Compound	Symmetry	Case	Method	Remark	Result
tetragonal SrTiO₃	-	titanium-site manganese, charge -1, spin 2, about C1 symmetry, nucleus: Ti with 6 O at 1.83 to 2.04 Å, 3.91 Å from the atom with the most spin	DD-PBE0 on HSE06 geometries	hardly checked against measurements for such a metal; some of the distortion may be the host's own	isotropic ⁴⁷Ti hyperfine coupling a -0.91 MHz; axial ⁴⁷Ti hyperfine coupling b (A∥ = a + 2b) -0.24 MHz
rearranged form of bare β-Si3N4(0001)	-	one impact of a neutral 25 eV C atom, incident along the normal, on a line that passes 1.78 Å from N 0.8 Å below the top and 0.46 Å from Si 1.9 Å below the top, slab at 0 K	r2SCAN molecular dynamics	not checked against measurements; one trajectory, not a mean	relaxed depth of the C that stays (below the host's highest atom, negative above it) -1.2 Å; number of the slab's bonds left broken (between the atoms that remain, after relaxing) 4; number of new bonds in the slab (between the atoms that remain, after relaxing) 1
a bilayer of GaSe-type In2SeTe (Se-In-In-Te from the bottom) in AbbA BccB stacking	-	sites lettered from the bottom, anions in capitals	rev-vdW-DF2	not checked against measurements; sensitive to the choice of valence shells	interlayer spacing between the facing atomic planes 3.082 Å
clean Cu₂O(111) surface	-	F atom (bonded to C; one of 6 alike) of intact adsorbed hexafluoroacetylacetone (enol), coverage 0.81 per nm²	HSE06 ΔSCF on r2SCAN+rVV10 geometries	not checked against measurements; another termination may be more stable; the surface is metastable, as it has a lower form; includes a rearrangement of the slab; at best metastable, as a reacted form is lower; less sure, as electrons probably drifted into a level that the hole pulls down	core-level F 1s binding-energy shift (relative to F bonded to C in gaseous Hhfac, a mean over 6 such atoms) -2.00 eV
SiMe4 adsorbed on bare bixbyite Y2O3(111)	-	coverage 0.52 per nm², intact	RPBE-D3//r2SCAN+rVV10	not checked against measurements	adsorption energy (negative if bound) -0.76 eV
the reaction Al(dmap)Cl2* → Al(dmap)Cl* + Cl* on Al/Cu-terminated η2-CuAl(001) (axes b < c < a)	-	dmap: 1-dimethylamino-2-propoxide	rev-vdW-DF2	-	Al-Cl distance in the transition state (breaking bond) 3.06 Å; magnitude of the transition state's imaginary frequency (rigid slab) 66 cm-1; net Bader charge on the adsorbate in the transition state -0.63 e; zero-point correction to the forward barrier -0.01 eV
cubic BN (F-43m) with Si on 1.56% of the B sites (1.3×10²¹ cm⁻³)	-	periodic array of neutral dopants, at the undoped r2SCAN lattice, no spin-orbit coupling	LAK on r2SCAN geometries	not checked against measurements	Fermi level above the conduction band edge (undoped host with as many electrons in jellium) 0.468 eV
the reaction CH2CHCH2* → CH2CHCH* + H* on Rh(100)	-	-	r2SCAN+rVV10//rev-vdW-DF2	the same calculation in rev-vdW-DF2 missed its lab check	activation barrier from the adsorbed reactant 0.31 eV
OH-terminated α-cristobalite SiO₂(101) bearing 4.9 single Si–OH groups per square nanometer	-	S atom (in C8H21HfN2S; bonded to H and Hf; accepting an H bond from O) of the adsorbed product of the step O-Hf(NEt2)3* + H2S → O-Hf(NEt2)2(SH)* + HNEt2 (earlier: Hf(NEt2)4 binds at O-H and loses NEt2 as HNEt2), coverage 0.61 per nm²	r2SCAN on r2SCAN+rVV10 geometries	the product may have lower forms	Bader charge of S (ground state) -0.51 e; Bader charge of S (with the core hole, counting its charge) -0.31 e; adsorbate's gain of Bader electrons with the core hole (which overstates the charge transfer) 0.14
In₂O₃(111) (bixbyite, hydroxylated, bridging OH: 3.4 nm⁻²)	-	O atom (in CH4InO; bonded to H and In; accepting an H bond from O) of the adsorbed product of the step O-InMe2* + H2O → O-InMe(OH)* + CH4 (earlier: InMe3 binds at O-H and loses Me as CH4), coverage 0.56 per nm²	r2SCAN ΔSCF on r2SCAN+rVV10 geometries	its lab check passed, but had no case like this; the product may have lower forms	core-level O 1s binding energy (from the vacuum level of the adsorbate-free surface, calibrated to one measured line) 535.84 eV; core-level O 1s binding-energy shift (relative to the substrate's own line) 1.97 eV; initial-state part of the O 1s shift (relative to the substrate's own line) 0.36 eV; final-state (screening) part of the O 1s shift (relative to the substrate's own line) 1.61 eV
baddeleyite-type HfO₂	-	oxygen-site selenium, charge +1, spin 1/2, on the O site with 3 Hf at a mean 2.08 Å, about C1 symmetry, nucleus: O with 3 Hf at 2.08 to 2.19 Å, 2.55 Å from the atom with the most spin	HSE	this charge is never the stable one	isotropic ¹⁷O hyperfine coupling a -13.1 MHz; axial ¹⁷O hyperfine coupling b (A∥ = a + 2b) -7.95 MHz; quadrupole coupling eQVzz/h of ¹⁷O -1.40 MHz; field-gradient asymmetry η 0.80; net spin on the atom (in its Voronoi cell) 0.048 electrons; net s spin on the atom (in its PAW sphere) 0.002 electrons
Ge dangling bond (backed by two Ge and one Si) with added F near the interface of SiO2 on relaxed Si0.25Ge0.75(001)	-	0.5 Å into the Si0.25Ge0.75 from interface 2	HISS	one site in one model; shallow levels aren't counted; a lower structure may be missing	stable charge across the gap of Si0.25Ge0.75 0.00 e
the gas-phase insertion RuCl4 + SiCl2 → Ru(SiCl3)Cl3	-	-	ωB97X-D3(BJ)	-	Ru-Cl distance (broken bond, in the product) 3.52 Å; Ru-Cl Mayer bond order (broken bond, in the product) 0.05; Ru-Si distance (new bond in the product) 2.26 Å; Ru-Si Mayer bond order (new bond in the product) 1.07; Si-Cl distance (new bond in the product) 2.03 Å; Si-Cl Mayer bond order (new bond in the product) 1.21
Ge dangling bond backed by two Si and one Ge near the interface of SiO₂ on relaxed Si₀.₅Ge₀.₅(001)	-	0.9 Å into the Si0.5Ge0.5 from interface 1, total charge 0, reaction: Ge-H → bare Ge + H in a nearby bond	r²SCAN	one path at one site in one model; the products have a lower arrangement; only H's modes are counted, with one too many at the saddle; the same calculation in HSE06 missed its lab check	zero-point correction to the forward barrier (with hydrogen) -0.031 eV; zero-point correction to the forward barrier (with deuterium) -0.022 eV; zero-point correction to the reverse barrier (with hydrogen) -0.037 eV; zero-point correction to the reverse barrier (with deuterium) -0.026 eV; zero-point correction to the reaction energy (with hydrogen) 0.006 eV; zero-point correction to the reaction energy (with deuterium) 0.004 eV
tetragonal Ti₂CN	I4₁/amd, #141	migration of the Zn(Ti)–V(Ti) pair, an ordered alloy	r²SCAN	-	Bader charge of Zn (at the transition state) 0.97 e; magnetic moment of Zn (at the transition state) 0 μB; relaxation volume (at the transition state) 6.0 Å³; shortest Zn-N distance (at the transition state) 2.00 Å; shortest Zn-C distance (at the transition state) 2.05 Å; shortest Zn-Ti distance (at the transition state) 2.52 Å
2H-AlN	-	aluminum-site chromium, charge -2, spin 5/2, about C3v symmetry, nucleus: Al with 4 N at 1.88 to 1.89 Å, 5.1 Å from the atom with the most spin	HSE	-	quadrupole coupling eQVzz/h of ²⁷Al -0.61 MHz; net spin on the atom (in its Voronoi cell) 0.004 electrons; net s spin on the atom (in its PAW sphere) 0.001 electrons; net p spin on the atom (in its PAW sphere) 0.002 electrons
amorphous oxide of Ga and Zn in the atomic ratio 1:2	-	Ga atom (neighbours O at 1.83, 1.86, 1.88 and 1.89 Å; nearest metal Ga at 2.71 Å; 2.32 Å from the defect) at an O vacancy holding one H (charge 0; as H on metal; the missing O was bonded to 3 Ga; nearest metals Ga at 1.7 Å, Ga at 1.9 Å, Ga at 2.3 Å, Zn at 3.4 Å and Zn at 3.7 Å)	r²SCAN	not checked against measurements; a learned potential made the glass; it may ionize in a larger cell; this method's Ga and In couplings were 30 to 70% too small in two measured radicals; the isotropic part lacks core polarization; this form is never the stable one in HSE06	isotropic ⁶⁹Ga hyperfine coupling 119 MHz; principal ⁶⁹Ga hyperfine value (smallest in size) 114 MHz; principal ⁶⁹Ga hyperfine value (middle in size) 115 MHz; principal ⁶⁹Ga hyperfine value (largest in size) 129 MHz
reaction Ni(EtCp)2* → Ni(EtCp)* + (EtCp)* on Ni(111)	-	-	harmonic transition-state theory on RPBE//rev-vdW-DF2	only an estimate, as no saddle converged; the reactant is unbound in this method, so this means little	log10 of the forward rate constant in s⁻¹ (200 °C) 1.9; log10 of the forward rate constant in s⁻¹ (300 °C) 3.7; log10 of the forward rate constant in s⁻¹ (400 °C) 4.9
Si₂H₆* dissociation into SiH₃SiH₂* + H* on the Ru(0001) surface at an acac coverage of 2.5 nm⁻²	-	1.59 nm² cell, acac: acetylacetonate	harmonic transition-state theory on r2SCAN+rVV10//rev-vdW-DF2	the same calculation in rev-vdW-DF2 missed its lab check on clean surfaces' barriers; an adsorbate has partly split	log10 of the backward rate constant in s⁻¹ (300 °C, per site at unit coverages) 13.1
monoclinic indium aluminum nitride (InAl₇N₈)	Cm, #8	palladium interstitial, an ordered alloy	r2SCAN with HSE06 band edges	a lower state may be missing; a further charge may be stable; a charge may not be stable	highest stable charge 4 e
the reaction C2H2* → 2 CH* on Al/Co-terminated CoAl(110) precovered with 4.4 AlCl per nm²	-	0.91 nm² cell	harmonic transition-state theory on rev-vdW-DF2	this method missed its lab check on clean surfaces' barriers; the barrier may be too high, as the path starts above the reactants' lowest state; any barrier to entering the layer is left out	log10 of the reaction probability per collision from the gas (300 °C, if the layer doesn't block it) 0.0
W self-diffusion along the coincidence interface of W(001) with TiN(001)	-	matched at 8:9 surface cells, rotated by 45°, TiN strained by -0.2% and -0.2%	GGA-PBEsol	the same calculation in r2SCAN missed its lab check; an idealized interface	activation energy including any defect formation (along [010]) 3.43 eV; activation energy including any defect formation (along [-100]) 3.43 eV
B at the Σ9 (221)[11̄0] symmetric tilt grain boundary in bcc W	-	substituting for W, 1.11 solute atoms per nm²	r2SCAN + Landauer transport	this method missed its lab check on pure metals' clean boundaries; may not be converged	specific resistance added to the clean boundary's 0.17 fΩ m²; specific resistance 2.01 fΩ m²; mean electron reflection probability 62.6 %; Landauer conductance per area 0.3112 ×10¹⁵ S/m²
BPSG with an atomic ratio B:P:Si = 3:2:14 (modeled as Si₂₈B₆P₄O₇₅)	-	reaction P=O + H2 → P(H)-OH of one molecule with one P=O bond, mean over 3 typical bonds	PBE0-D3(BJ) on r2SCAN+rVV10 geometries	barely checked against measurements; the glass is a bond-switching model; probably about 0.2 eV too low, to judge by coupled cluster on molecules	transition-state energy (relative to the free gas and the empty glass) 2.13 eV; activation barrier (from the molecule's lowest state beside the bond) 2.12 eV
Si(100)-(2×1), with one OH and one H on each dimer, and every OH on the same side of the row	-	Co atom (in C3HCoNO4; bonded to 3 C and N, and to Si of the surface) of reacted Co(CO)3(NO) (turned into C3HCoNO4 (with H from the slab, on Si)), coverage 0.85 per nm²	r2SCAN ΔSCF on r2SCAN+rVV10 geometries	not checked against measurements; the surface is metastable, as it has a lower form; other products may be lower; less sure for a transition metal in a compound	core-level Co 2p3/2 binding-energy shift (relative to Co bonded to N and 3 C in gaseous Co(CO)3(NO)) -3.03 eV; initial-state part of the Co 2p3/2 shift (relative to Co bonded to N and 3 C in gaseous Co(CO)3(NO)) -1.16 eV; final-state (screening) part of the Co 2p3/2 shift (relative to Co bonded to N and 3 C in gaseous Co(CO)3(NO)) -1.87 eV
interstitial oxygen in amorphous indium gallium oxide (In:Ga = 1:1)	-	at a site where it rests at charge 0 as a peroxide ion, with O bonded to Ga at 1.94 Å, In at 2.27 Å, and O bonded to Ga at 1.89 Å, Ga at 2.07 Å	HSE06 (relaxed in HSE06)	a learned potential made the glass; not checked against measurements, and a related check on crystals missed; the RPA puts such levels lower in energy; one site in one model	transition level below conduction band (0/-2) 0.66 eV
HfZrO4	Pc	C on O's site next to W on Hf's site, an ordered alloy, in its lowest form at each charge	r²SCAN	not checked against measurements	relaxation volume (charge 0) 0.0 Å³; slope of the formation energy with tensile biaxial strain in the (001) plane (charge 0) -9 meV/%; slope of the formation energy with tensile strain under uniaxial stress along [100] (charge 0) -10 meV/%
gaseous AlMe(AsH3)	-	name: (arsine)(methyl)aluminium	G0W0@ωB97X-D3(BJ)//ωB97X-D3(BJ)	-	binding energy of occupied level 1 (counted from the highest, with levels of like energy grouped) 7.4 eV
perovskite BaTiO3 with 4 Sr for Ba and 4 Hf for Ti in 8 formula units	-	one quasi-random cell, stress-free, space group P1	r2SCAN+rVV10	not checked against measurements	calculated band gap 3.0 eV
pristine NiAl(110)	-	ordered monolayer of the carboxylic acid C7H5F9O2 (R-COOH → RCOO* + ½ H2, R = 1H,1H,2H,2H-perfluorohexyl)	r2SCAN+rVV10 on rev-vdW-DF2 geometries	not checked against measurements; a small difference, which magnifies errors	reaction energy per added molecule (on going from 2.47 to 2.89 per nm², negative if favourable) -2.4 eV; reaction energy per added molecule (on going from 2.89 to 3.46 per nm², negative if favourable) -1.4 eV
amorphous oxide of In and Ga in the atomic ratio 2:1	-	O atom (bonded to 2 In and 1 Ga; 3.17 Å from the defect) at an O vacancy with one H 2.6 Å away (charge -1; as H on metal; the missing O was bonded to 2 In and 1 Ga; the metals nearest to the vacant site are In at 1.4 Å, In at 1.9 Å, Ga at 2.2 Å, In at 3.4 Å and In at 3.4 Å)	r²SCAN	such values missed their lab check; a learned potential made the glass; metals trap two of the electrons, and in HSE06 such forms are almost never as stable as charge +1	quadrupole coupling C_Q of ¹⁷O 4.54 MHz; field-gradient asymmetry η 0.48
amorphous oxide of In and Zn in the atomic ratio 1:1	-	H atom (neighbours In at 1.83 Å (which has 4 O), In at 2.13 Å (5 O); nearest O at 2.83 and 2.86 Å) at an O vacancy holding one H (charge 0; as H on metal; the missing O was bonded to 3 In; nearest metals In at 2.0 Å, In at 2.3 Å, Zn at 2.8 Å, In at 2.8 Å and Zn at 3.2 Å)	r²SCAN	a learned potential made the glass; it may ionize in a larger cell; this form is never the stable one in HSE06	net s spin on the atom (in its PAW sphere) 0.009 electrons